Compound; Case; Method; Remark; Result
indium gallium oxide (amorphous, 1 In per 5 Ga); Ga atom (bonded to 4 O at 1.84 to 1.90 Å) (the higher in coupling of 2 such), defect-free, melt-quenched sample 5; HSE06 on r2SCAN geometries; "such values missed their lab check; a learned potential made the glass"; gallium-71 quadrupolar coupling C_Q -10.6 MHz
amorphous Ga-Zn oxide (Ga:Zn = 1:1); "Ga atom (bonded to 5 O; 3.01 Å from the defect) at interstitial H (charge -1; as a hydroxyl; nearest metals Zn at 2.5 Å, Ga at 2.6 Å, Ga at 2.6 Å, Zn at 2.7 Å and Zn at 2.9 Å)"; LAK on r2SCAN geometries; "such values missed their lab check; a learned potential made the glass; metals trap two of the electrons"; gallium-71 quadrupolar coupling C_Q 18.7 MHz
amorphous InGaZnO4 of low density (5.24 g/cm³); "Ga atom (with a share of the trapped electrons; neighbours O at 1.88, 1.90 and 1.91 Å; nearest metal Ga at 2.56 Å; 1.63 Å from the defect) at an O vacancy with one H 2.8 Å away (charge -1; as H on metal; the missing O was bonded to 2 Ga and 2 Zn; the metals nearest to the vacant site are Ga at 1.5 Å, Ga at 1.6 Å, Zn at 2.5 Å, Zn at 2.8 Å and Ga at 3.6 Å)"; LAK on r2SCAN geometries; "such values missed their lab check; a learned potential made the glass; metals trap two of the electrons, and in HSE06 such forms are almost never as stable as charge +1"; "gallium-71 quadrupolar coupling C_Q 17.7 MHz; asymmetry parameter η of the electric field gradient tensor 0.36"
amorphous In-Ga-Zn oxide (In:Ga:Zn = 3:2:1); "Ga atom (with a share of the trapped electrons; neighbours O at 1.87, 1.93, 1.98 and 2.24 Å; nearest metal In at 2.58 Å; 1.64 Å from the defect) at an O vacancy (charge 0; the missing O was bonded to 1 In, 2 Ga and 1 Zn; nearest metals In at 1.6 Å, Ga at 1.6 Å, Ga at 2.7 Å, Zn at 3.1 Å and Ga at 3.2 Å)"; LAK on r2SCAN geometries; "such values missed their lab check; a learned potential made the glass; the structure isn't a minimum in HSE06; the sign means little, as η is near 1"; "gallium-71 quadrupolar coupling C_Q -14.9 MHz; asymmetry parameter η of the electric field gradient tensor 0.98"
Ga2O3 with an amorphous structure; "Ga atom (neighbours O at 1.89, 1.91, 1.91, 1.96 and 2.05 Å; nearest metal Ga at 2.86 Å; 2.16 Å from the defect) at an O vacancy (charge +2; the missing O was bonded to 4 Ga; nearest metals Ga at 2.1 Å, Ga at 2.2 Å, Ga at 2.3 Å, Ga at 2.5 Å and Ga at 3.4 Å)"; HSE06 on r2SCAN geometries; "such values missed their lab check; a learned potential made the glass"; "gallium-71 quadrupolar coupling C_Q 15.2 MHz; asymmetry parameter η of the electric field gradient tensor 0.51"
amorphous In-Ga oxide (In:Ga = 2:1); "Ga atom (bonded to 4 O; 2.76 Å from the defect) at interstitial H (charge -1; as a hydroxyl; nearest metals Ga at 2.4 Å, In at 2.6 Å, Ga at 2.8 Å, In at 3.0 Å and In at 3.1 Å)"; HSE06 on r2SCAN geometries; "such values missed their lab check; a learned potential made the glass; metals trap two of the electrons, and in HSE06 such forms are almost never as stable as charge +1"; gallium-71 quadrupolar coupling C_Q -17.1 MHz
gallium zinc oxide (amorphous, 2 Ga per 1 Zn); Ga atom (bonded to 4 O at 1.79 to 1.88 Å) (the lower in coupling of 2 such), defect-free, melt-quenched sample 4; HSE06 on r2SCAN geometries; "such values missed their lab check; a learned potential made the glass"; gallium-71 quadrupolar coupling C_Q -20.9 MHz
gallium zinc oxide (amorphous, 1 Ga per 2 Zn); "Ga atom (bonded to 4 O; 3.30 Å from the defect) at interstitial H (charge -1; as a hydroxyl; nearest metals Ga at 2.5 Å, Zn at 2.6 Å, Ga at 2.7 Å, Zn at 2.7 Å and Zn at 2.7 Å)"; LAK on r2SCAN geometries; "such values missed their lab check; a learned potential made the glass; metals trap two of the electrons, and in HSE06 such forms are almost never as stable as charge +1"; gallium-71 quadrupolar coupling C_Q 16.8 MHz